Simulation summary

crystal & symmetry & case & method & remark & result \\
\hline
tetragonal SrTiO3 & I4/mcm, tetragonal & point defect V_{Ti}, charge -4, atom: Sr with 12 O at 2.57 to 2.98 Å, 3.2 Å from the defect & r2SCAN & - & Sr Bader charge q (ground state) 1.62 e; Bader charge difference Δq of Sr (defective minus pristine crystal) -0.01 e \\
additional Sr atom in F-doped silica glass (SiOF) with 7% F & - & charge state q = +2, lowest-energy site per supercell, averaged over supercells & r2SCAN & the glass is a bond-switching model & atoms-in-molecules (AIM) charge on Sr 1.78 e; total magnetization 0 Bohr magnetons \\
one Sr atom on free-standing graphene with a divacancy whose 4 rim atoms are replaced by N & - & where it lands & r2SCAN+rVV10 & - & atoms-in-molecules (AIM) charge on Sr 1.57 e; Hirshfeld spin population of Sr, N↑ − N↓ 0.00 Bohr magnetons; total magnetization 0 Bohr magnetons; shortest Sr–N distance d_min 2.39 angstrom \\